Computed values

[HSE06@PBE] Al2GaN3, (010) thin film, about 14 Å thick ({110} on the underlying cubic axes): ionization potential (IP) = 6.55 eV
[PBEsol] Fe2Sr3O5 (Immm), (010) face, 5.7 Å film: E_surf = 1.11 J/m^2